Calculated properties

compound; symmetry; method; net moment [μB/atom]
TiCoBi; F4̄3m; r²SCAN; 0.00